formula, symmetry, system, functional, wavenumber below which modes carry 50% of the heat in a polycrystal with 100 nm grains [cm⁻¹], wavenumber below which modes carry 90% of the heat in a polycrystal with 100 nm grains [cm⁻¹]
V4O7F5, P1, at 600 K, r²SCAN+U, 97, 423
ZrSeS, P3m1, at 600 K, r²SCAN+rVV10, 66, 133
Ac2Zr2O7, Fd-3m, at 300 K, r2SCAN, 75, 276
PbFCl-type HoSF, -, at 600 K, r2SCAN, 78, 256
Y6IrO12, R-3, at 600 K, r2SCAN, 71, 235
CaTiSiO5, C2/c, at 300 K, r2SCAN, 147, 493
Ca3AlN3, Cmce, at 300 K, r2SCAN, 87, 242
ScSe2, C2/m, at 300 K, r2SCAN, 71, 143